crystal & space group & case & theory & remark & result \\
\hline
(001)-oriented SrRuO$_3$/P4mm-BaTiO$_3$/SrRuO$_3$ heterostructure with RuO$_2$-terminated electrodes under short-circuit boundary conditions & - & 17 cation planes thick, ending in BaO, cubic perovskite SrRuO3 strained to fit the film, abrupt single-domain model, with Ca in place of all the outermost cations at its top interface, polarized toward the top interface, at the interface that the polarization points toward & r2SCAN+rVV10 & not checked against measurements & areal number density of film O to electrode Ru contacts 6.4 per nm²; shortest O(film)–Ru(electrode) distance 1.95 Å; average length of interfacial contacts between O atoms of the film and Ru atoms of the electrode 1.95 Å; areal number density of film Ca to electrode O contacts 25.4 per nm²; shortest Ca(film)–O(electrode) distance 2.66 Å; average length of interfacial contacts between Ca atoms of the film and O atoms of the electrode 2.66 Å \\
hydroxylated α-cristobalite SiO$_2$(101) (4.9 OH/nm², single silanols) & - & etch step (*CH2)(*O)2SiF + H2O(g) → (*CH2)(*O)SiF(OH) + *OH (H2O breaking the Si-O back bond; CH2 in place of one of the site's O neighbours), 1.63 nm² cell & HSE06-D3(BJ)//r2SCAN+rVV10 with a CCSD(T) cluster correction & not checked against measurements & E$_{ads}$ of the reactant (negative if bound) -0.61 eV; relative energy of the product (separated reactants = 0) 0.05 eV \\
TiSi2 & Cmcm & 0.2 at.% excess Ti & r2SCAN + transition-state theory with r2SCAN vibrations & this method missed its lab check on diffusion in compounds; leaves out a mechanism that could be faster; a lower path may exist & diffusion activation energy Q of Si along [100] for net transport, not tracer diffusion, at 300 °C 1.02 eV; log₁₀ of the a-axis Si diffusivity for net mass transport (not the tracer diffusivity) in cm²/s at 100 °C -17.2; log₁₀ of the a-axis Si diffusivity for net mass transport (not the tracer diffusivity) in cm²/s at 300 °C -12.3; log₁₀ of the a-axis Si diffusivity for net mass transport (not the tracer diffusivity) in cm²/s at 400 °C -11.0; pre-exponential factor of the net-transport (not tracer) diffusion coefficient of Si along a 0.0005 cm²/s; ΔV* for Si diffusion ∥ a (net transport, not tracer) 0.25 atomic volumes \\
Al1 Ru1 & Pm-3m & Co_Ru at the (110) APB, with a shift of 1/2[1-11], after sliding sideways from the ideal structure & PBEsol on r2SCAN geometries & not checked against measurements; the guest's magnetic state differs between sites; this method finds another magnetic state & E$_{seg}$ at the site nearest the fault plane, negative for binding 0.250 eV; minimum segregation energy among sites near the fault, negative if attractive -0.020 eV \\
gaseous MoF3⁻ & - & quintet, anion of: molybdenum trifluoride & B2GP-PLYP-D3(BJ)//ωB97X-D3(BJ) & a ground state's spin is unsure & triplet energy relative to the quintet (without ZPE) 0.10 eV \\
amorphous SiOCN with 11% H (modelled as Si40O40N18C10H14) & - & reaction Si-C + H2O → Si-OH + H-C of one molecule with one Si-C bond, at one 1.98 Å bond picked for a low transition state, with the attacked Si bonded to 3 O and 1 C, and the leaving C to 2 H and 2 Si at angles of 101°, 102° and 140° to the bond & rev-vdW-DF2 on r2SCAN+rVV10 geometries & the same calculation in r2SCAN+rVV10 missed its lab check on reaction energies; the glass is a bond-switching model & Δ$_r$E relative to the infinitely separated molecule and glass, negative if exoergic -2.58 eV \\
polar orthorhombic (Pca21) ZrO$_2$ with Ba on 3.12% of the cation sites and compensating vacancies on 1.56% of the O sites & - & stress-free, one quasi-random Zr31BaO63 cell & DFT-LDA & - & mean static dielectric constant at fixed strain 24.9; static dielectric constant for E ∥ a (long axis), clamped cell 21.7; ε$_{22}$(0), electronic plus ionic, at fixed strain 26.2; ε$_{33}$^S (static, polar axis c) 26.8 \\
solid Cu(C15H21N2)2 (C15H21N2 has SMILES CN=C(C=C(C)[N-]CC(C)C)c1ccccc1) & - & molecular crystal, space group C2/c, 2 formula units per primitive cell & rev-vdW-DF2 & - & density ρ 1.284 g/cc; lattice parameter along the unique axis 13.906 Å; lowest zone-center optical phonon frequency 31 cm⁻¹ \\
Ru(0001) surface carrying 5.3 adsorbed nitrogen atoms per nm², with no termination before adsorption & - & removal of one surface atom as Ru(g), 0.76 nm² cell & rev-vdW-DF2//r2SCAN+rVV10 & not checked against measurements; an upper bound & lowest removal energy found among the sites, with any ligands supplied by the surface 8.94 eV \\
gaseous pyridine & - & N atom (bonded to 2 C), isolated molecule & r2SCAN+rVV10 & - & nitrogen–carbon bond length 1.33 Å \\
In$_2$O$_3$ in the amorphous state & - & O atom (bonded to 3 In; 3.91 Å from the defect) at interstitial H (charge +1; as a hydroxyl; nearest metals In at 2.5 Å, In at 2.5 Å, In at 2.6 Å, In at 2.7 Å and In at 2.8 Å) & r2SCAN meta-GGA & such values missed their lab check; a learned potential made the glass & oxygen-17 quadrupolar coupling C_Q 5.37 MHz; electric-field-gradient (EFG) asymmetry η 0.46 \\
bare tungsten(110) & - & methoxo(methyl)bis(methylcyclopentadienyl)hafnium adsorbed on a full inhibitor layer of bis(dimethylamino)dimethylsilane (bound by SiMe2(NMe2)2 → SiC4H12N* + C2H6N*; 1.3 per nm²), less one molecule per cell,, 1.48 nm² cell & rev-vdW-DF2//r2SCAN+rVV10 & not checked against measurements & ΔE$_{ads}$ for the molecularly adsorbed state (negative = stable) -1.49 eV \\
initially unpassivated TiN(100) with bromine adsorbed to an areal density of 11.2 atoms/nm² & - & 0.71 nm² cell & r2SCAN+rVV10 & a rebuilt layer, which a real surface needn't reach & mean Bader charge before the modification, lifted surface Ti bonded to 5 Br of the added atoms 1.84 e; average Bader atomic charge after the modification, for lifted surface Ti bonded to 5 of the added Br 1.88 e \\
gas-phase reaction Zr(NEtMe)(OMe)3 → ZrH(OMe)3 + MeN=CHMe & - & - & transition-state theory on ωB97M(2)//PBE0-D3(BJ) & not checked against measurements; the saddle lies below the separated products & log10[k∞(200 °C)/s⁻¹] -5.1; log10[k∞(300 °C)/s⁻¹] -1.9; log10[k∞(400 °C)/s⁻¹] 0.4 \\
(110)-oriented silicon in which every top surface atom carries one H atom & - & etch step (*Si)(*SiH)2SiF + HF(g) → (*Si)(*SiH)SiF2 + *SiH2 (HF breaking the Si-Si chain bond), 1.25 nm² cell & rev-vdW-DF2//r2SCAN+rVV10 & not checked against measurements & E$_{ads}$ of the reactant (negative if bound) -0.28 eV; relative energy of the product (separated reactants = 0) -0.27 eV \\
gadolinium-doped wurtzite AlN (16.7% of cation sites) & - & (0001) film at -3% biaxial strain, one quasi-random Al40Gd8N48 cell, single domain & r2SCAN meta-GGA & not checked against measurements & second-order elastic constant C11 346 GPa; second-order elastic constant C12 166 GPa; second-order elastic constant C13 122 GPa; second-order elastic constant C33 355 GPa; second-order elastic constant C44 77 GPa \\